Simulation summary

Compound & Symmetry & experiment & Functional & Result \\
\hline
Cs2Sc4S5 & #2 & - & r2SCAN+rVV10 & D_calc 2.89 g/cm³; cohesive energy of the solid 4.94 eV/atom; density of states at the Fermi level 0.43 per eV per atom \\
Ni4Ga3Ge & #229 & - & DFT-r2SCAN & D_calc 8.93 g/cm³; E_compound − E_competing phases 99 meV per atom; cohesive energy of the solid 4.15 eV/atom; density of states at the Fermi level 0.39 per eV per atom \\
KPtGa6 & P4/nbm & - & DFT-r2SCAN & D_calc 6.22 g/cm³; E_compound − E_competing phases 153 meV per atom; cohesive energy of the solid 3.16 eV/atom; density of states at the Fermi level 0.42 per eV per atom \\
Sc2GaTe & Cmcm & - & DFT-r2SCAN & D_calc 5.28 g/cm³; E_compound − E_competing phases 3 meV per atom; cohesive energy of the solid 4.31 eV/atom; density of states at the Fermi level 0.69 per eV per atom \\
ScNi4Si & Cmmm & - & DFT-PBEsol & D_calc 6.88 g/cm³; density of states at the Fermi level 0.64 per eV per atom \\
VW11Pb & #139 & - & DFT-r2SCAN & D_calc 17.41 g/cm³; E_compound − E_competing phases 105 meV per atom; cohesive energy of the solid 7.25 eV/atom; density of states at the Fermi level 0.41 per eV per atom \\
Ca12Gd5AlTa6O36 & #2 & - & DFT-r2SCAN & D_calc 6.31 g/cm³; E_compound − E_competing phases 35 meV per atom; cohesive energy of the solid 6.69 eV/atom \\
FeOsAl4 & #141 & - & DFT-r2SCAN & D_calc 7.40 g/cm³; E_compound − E_competing phases 17 meV per atom; cohesive energy of the solid 4.95 eV/atom \\
Na4Ni7O16 & #2 & - & r2SCAN+U & D_calc 4.30 g/cm³; E_compound − E_competing phases 57 meV per atom \\
Mg6Pd5HfBr36 & #150 & - & DFT-r2SCAN & D_calc 4.40 g/cm³; E_compound − E_competing phases -1 meV per atom; cohesive energy of the solid 2.75 eV/atom \\
antifluorite magnesium methanide & - & density = 2.503 g/cm³ (cubic) & DFT-r2SCAN & D_calc 2.53 g/cm³; E_compound − E_competing phases 161 meV per atom; cohesive energy of the solid 3.52 eV/atom \\
NiHf31O64 & #35 & - & DFT-r2SCAN & D_calc 10.31 g/cm³; E_compound − E_competing phases 63 meV per atom; cohesive energy of the solid 7.65 eV/atom \\
BiGeSe2I & #186 & - & r2SCAN+D4 & D_calc 6.31 g/cm³; E_compound − E_competing phases 55 meV per atom \\
LiHg2GaTe4 & I-4 & - & r2SCAN+rVV10 & D_calc 6.45 g/cm³; E_compound − E_competing phases 4 meV per atom; cohesive energy of the solid 2.44 eV/atom \\
Hf2Ti4HgC4Cl3 & #164 & - & DFT-PBEsol & D_calc 6.89 g/cm³; E_compound − E_competing phases 28 meV per atom; density of states at the Fermi level 0.25 per eV per atom \\
Ba4Nb9HO16 & #65 & - & DFT-r2SCAN & D_calc 6.76 g/cm³; E_compound − E_competing phases 27 meV per atom; cohesive energy of the solid 6.48 eV/atom; density of states at the Fermi level 0.17 per eV per atom \\
Na7CuSi8O8N8 & #1 & - & r2SCAN+rVV10 & D_calc 3.15 g/cm³; E_compound − E_competing phases 52 meV per atom; cohesive energy of the solid 5.35 eV/atom \\
NaCl-type thulium monoantimonide & - & - & r2SCAN+rVV10 & D_calc 8.58 g/cm³; E_compound − E_competing phases -300 meV per atom; density of states at the Fermi level 0.11 per eV per atom \\
Sb9Te4 & R-3m & - & r2SCAN+D4 & D_calc 6.53 g/cm³; E_compound − E_competing phases 47 meV per atom; density of states at the Fermi level 0.34 per eV per atom \\
TaRuSb & #216 & - & r2SCAN+rVV10 & D_calc 11.61 g/cm³; E_compound − E_competing phases -118 meV per atom; cohesive energy of the solid 6.40 eV/atom \\
InGeAsO6 & P42nm & - & r2SCAN+rVV10 & D_calc 6.46 g/cm³; E_compound − E_competing phases 137 meV per atom; cohesive energy of the solid 4.61 eV/atom \\
ZnBeS2 & Pmc21 & - & DFT-r2SCAN & D_calc 3.41 g/cm³; E_compound − E_competing phases 26 meV per atom; cohesive energy of the solid 3.87 eV/atom \\
Ca3LaH9 & #8 & - & DFT-r2SCAN & D_calc 2.69 g/cm³; E_compound − E_competing phases 17 meV per atom; cohesive energy of the solid 3.06 eV/atom \\
PbZnO2 & #58 & - & DFT-r2SCAN & D_calc 7.01 g/cm³; cohesive energy of the solid 3.88 eV/atom \\